r2SCAN run on orthorhombic ordered Hf0.25Ti0.75Si2 (space group No. 38) finished: cell length a = 7.165 Å, b = 3.565 Å, unit-cell edge length c = 13.83 Å, crystal density = 5.141 g/cc, average nearest-neighbour interatomic distance = 2.499 Å, smallest first-neighbour distance of titanium = 2.582 Å
r2SCAN run on monoclinic AlB3N2Sb2 (space group No. 8) finished: average volume per atom = 13.1 Å^3/atom
PBE run on Pb2CdSeTe2 (space group I4mm), +1% biaxial strain in the (001) plane finished: average volume per atom = 32.0 Å^3/atom
MACE-MPA-0 (machine-learned potential) run on monoclinic PbRu3O8 (space group No. 12) finished: incompressibility = 166 GPa
SevenNet-l3i5 (machine-learned potential) run on tetragonal Cd2BeSSe2 (space group No. 119) finished: polycrystalline shear modulus in the Voigt-Reuss-Hill approximation = 19.21 GPa, aggregate Young's modulus Y (VRH) = 51.63 GPa, elastic tensor component C11 = 82.92 GPa, elastic tensor component C12 = 28.13 GPa, elastic tensor component C13 = 48.61 GPa, elastic tensor component C33 = 86.03 GPa
PET-OMat-S (machine-learned potential) run on tetragonal Mn2As (dimanganese arsenide) (space group No. 129) finished: ΔH_f = -0.19 eV per atom
PBE run on trigonal Pd2In3 (space group No. 164) finished: average volume per atom = 21.1 Å^3/atom
r2SCAN run on MgBi2Se4, sheet finished: E_vac − E_CBM = 4.18 eV
LDA run on MgZn2S3 (space group Cc) finished: average volume per atom = 19.7 Å^3/atom
PBE run on ordered Hf0.5Zr0.5SSe, nanosheet finished: calculated E_g (direct) = 0.703 eV
PBE run on Tl2In2IClBr2 (space group P4mm) finished: ΔH_f = -0.78 eV per atom
PBEsol run on tetragonal YNbO4 (yttrium orthoniobate) (space group No. 113) finished: hole effective mass m_h* harmonically averaged over directions = 2.535 m₀
r²SCAN+D3(BJ) run on sulphotsumoite (Bi3Te2S) finished: average volume per atom = 32.2 Å^3/atom
PBEsol run on orthorhombic Mn2FePtNi4 (space group No. 25), +3% (010) biaxial strain finished: electronic density of states near the Fermi level (within about 0.2 eV) = 1.210 states/eV per atom, spin polarization near E_F = 20.88 %, maximum site-projected spin moment = 3.198 μ_B, ΔE vs. the undeformed cell = 13.89 meV atom⁻¹, mean biaxial stress (tension positive) = 5.911 GPa
PBE run on trigonal Cs5Ag3 (space group No. 156) finished: crystal density = 2.962 g/cc, average nearest-neighbour interatomic distance = 3.660 Å, cell length a = 5.086 Å, unit-cell edge length c = 24.73 Å, Cs-site bond distance averaged over the first neighbor shell = 4.497 Å
PBE run on orthorhombic MoSSe (space group No. 44) finished: calculated E_g (direct) = 1.331 eV